DFT results

bilayer of BiTeI (Te-Bi-I from the bottom) on BiTeI (I-Bi-Te from the bottom) in AcB AcB stacking, sites lettered from the bottom, anions in capitals
functional: HSE06-D3(BJ) on r2SCAN+rVV10 geometries
remark: not checked against measurements; sensitive to the layer spacing, which this method didn't relax
energy relative to AcB CbA stacking: -52.61 meV per unit cell